DFT results

Formula	Symmetry	Case	Functional	Result
Bi₄Au₃Ce₃	I-43d, no. 220	temp. 600 K	r²SCAN+rVV10	phonon thermal conductivity (κph) 0.76 W/m-K; lattice thermal conductivity at a crystallite size of 100 nm 0.58 W/m-K; phonon thermal diffusivity 0.50 mm²/s
o-P₂O₅	-	temp. 300 K	r2SCAN	lattice thermal conductivity κL in the a direction 6.5 W/m-K; lattice thermal conductivity along [010] 4.7 W/m-K; lattice part of the thermal conductivity along c 3.2 W/m-K
NaPO₃	P-1, no. 2	temp. 300 K	r2SCAN	phonon thermal conductivity (κph) 2.0 W/m-K; isotopically pure lattice thermal conductivity 2.0 W/m-K; lattice thermal conductivity at a crystallite size of 100 nm 1.8 W/m-K; phonon thermal diffusivity 0.91 mm²/s; specific-heat-weighted anharmonic phonon linewidth in percent of frequency 3.2
LiLa(CN2)2	P21/m	at 300 K	r2SCAN	phonon thermal conductivity (κph) 4.9 W/m-K; isotopically pure lattice thermal conductivity 4.9 W/m-K; lattice thermal conductivity at a crystallite size of 100 nm 3.6 W/m-K; phonon thermal diffusivity 2.3 mm²/s; specific-heat-weighted anharmonic phonon linewidth in percent of frequency 2.1
V₂Te₂O₇F₂	P-1, no. 2	temp. 300 K	r²SCAN+U+rVV10	phonon thermal conductivity (κph) 2.5 W/m-K; isotopically pure lattice thermal conductivity 2.5 W/m-K; lattice thermal conductivity at a crystallite size of 100 nm 2.1 W/m-K; phonon thermal diffusivity 1.0 mm²/s; specific-heat-weighted anharmonic phonon linewidth in percent of frequency 3.3
NaHF₂	R-3m, no. 166	temp. 300 K	r2SCAN	phonon thermal conductivity (κph) 6.7 W/m-K; isotopically pure lattice thermal conductivity 6.8 W/m-K; lattice thermal conductivity at a crystallite size of 100 nm 5.6 W/m-K; phonon thermal diffusivity 2.8 mm²/s; specific-heat-weighted anharmonic phonon linewidth in percent of frequency 3.8
CoSeO₄·H₂O	C2/c, no. 15	temp. 300 K	r²SCAN+U	lattice thermal conductivity κL in the a direction 4.7 W/m-K; lattice thermal conductivity along [010] 4.0 W/m-K; lattice part of the thermal conductivity along c 4.0 W/m-K
BaB₂S₃O₁₃	Pnma, no. 62	temp. 300 K	r2SCAN	phonon thermal conductivity (κph) 1.8 W/m-K; isotopically pure lattice thermal conductivity 1.8 W/m-K; lattice thermal conductivity at a crystallite size of 100 nm 1.5 W/m-K; phonon thermal diffusivity 0.93 mm²/s; specific-heat-weighted anharmonic phonon linewidth in percent of frequency 1.8